DFT results

| Compound | Symmetry | Theory | Result |
|---|---|---|---|
| NiAl6Ge2 | P-62m | r2SCAN | mean Bader charge (Ni) -4.23 e; mean Bader charge (Al) 1.45 e; mean Bader charge (Ge) -2.24 e |
| triclinic ordered Rb3.5Na0.5ZnO3 | No. 2 | r2SCAN | mean Bader charge (Rb) 0.79 e; mean Bader charge (Na) 0.85 e; mean Bader charge (Zn) 1.03 e; mean Bader charge (O) -1.41 e |
| C20H18I4N4O2 | P-1 | r2SCAN+rVV10 | mean Bader charge (C) 0.26 e; mean Bader charge (H) 0.10 e; mean Bader charge (O) -1.26 e; mean Bader charge (N) -1.33 e; mean Bader charge (I) 0.23 e |
| monoclinic Ga2IrLa8 | No. 12 | r2SCAN | mean Bader charge (La) 0.74 e; mean Bader charge (Ir) -2.41 e; mean Bader charge (Ga) -1.77 e |
| Sc2HfZrAs4 | P2/m | r2SCAN | mean Bader charge (Sc) 1.63 e; mean Bader charge (Hf) 1.79 e; mean Bader charge (Zr) 1.72 e; mean Bader charge (As) -1.70 e |
| Ag2IrO5 | C2/c | r2SCAN | mean Bader charge (Ag) 1.01 e; mean Bader charge (Ir) 2.31 e; mean Bader charge (O) -0.87 e |
| hexagonal Co6YSi6 | No. 191 | r2SCAN | mean Bader charge (Y) 1.59 e; mean Bader charge (Co) -0.40 e; mean Bader charge (Si) 0.13 e |
| Sc2CSb | R-3m | r2SCAN | mean Bader charge (Sc) 1.65 e; mean Bader charge (C) -2.26 e; mean Bader charge (Sb) -1.04 e |
| CdUF6 | Fm-3m | r2SCAN+U | mean Bader charge (Cd) 1.57 e; mean Bader charge (U) 2.89 e; mean Bader charge (F) -0.74 e |
| monoclinic PdNbTi3 | No. 12 | r2SCAN | mean Bader charge (Ti) 0.74 e; mean Bader charge (Nb) -0.79 e; mean Bader charge (Pd) -1.42 e |
| KCl | - | r2SCAN+rVV10 | mean Bader charge (K) 0.85 e; mean Bader charge (Cl) -0.85 e |
| orthorhombic C6HCl6N | No. 57 | r2SCAN+rVV10 | mean Bader charge (C) 0.36 e; mean Bader charge (H) 0.14 e; mean Bader charge (N) -1.28 e; mean Bader charge (Cl) -0.17 e |
| monoclinic Pd3MgB | No. 9 | r2SCAN | mean Bader charge (Mg) 1.61 e; mean Bader charge (Pd) -0.58 e; mean Bader charge (B) 0.12 e |
| monoclinic Mg5CaCl12 | No. 12 | r2SCAN+rVV10 | mean Bader charge (Ca) 1.58 e; mean Bader charge (Mg) 1.74 e; mean Bader charge (Cl) -0.86 e |
| La2NiAl7Ge4 | P-421m | r2SCAN | mean Bader charge (La) 1.41 e; mean Bader charge (Ni) -3.75 e; mean Bader charge (Al) 1.33 e; mean Bader charge (Ge) -2.10 e |
| rhombohedral Ce3LaCs4Se8 | No. 166 | r2SCAN+rVV10 | mean Bader charge (Cs) 0.77 e; mean Bader charge (La) 1.86 e; mean Bader charge (Ce) 1.82 e; mean Bader charge (Se) -1.30 e |